Calculated properties

1. TiIr2Ga in I4/mmm: hybrid DFT (HSE06) (remark: doubtful: it includes the strain energy of another functional's geometry) formation energy -1.01 eV per atom
2. Al4NPAs2 in I-42m: hybrid DFT (HSE06) formation energy -0.72 eV per atom
3. Ti2TaNb3Mo10 in Pmmm: DFT-PBEsol formation energy -0.12 eV per atom
4. Pb3Sn2SeTe4 in Imm2: DFT-PBEsol formation energy -0.36 eV per atom
5. Mg2CdN2 in I4/mmm: PET-OMAD-S (machine-learned potential) formation energy -0.39 eV per atom
6. Ti6CoRu7Al2 in C2: DFT-PBEsol formation energy -0.75 eV per atom
7. MgHgCd6S4Se4 in Pm: DFT-PBEsol formation energy -0.63 eV per atom
8. Hf4ZnGa in P4/mcc: DFT (r2SCAN) formation energy -0.30 eV per atom